Within r2SCAN+rVV10, one Br atom on free-standing pristine monolayer h-BN (where it lands) is found to have a calculated Γ-point band gap (72-atom sheet supercell) of 0.84 eV.
Within HSE06-D3(BJ) on r2SCAN+rVV10 geometries, one H2O molecule on free-standing monolayer h-BN with a ten-atom hole (two fused rings) whose 8 rim atoms each carry one H (the relaxed defect's two sides differ, and one is called the upper, in its physisorption well on the upper side) (remark: the molecule can also react with the sheet) is found to have a calculated Γ-point band gap (94-atom sheet supercell) of 5.44 eV.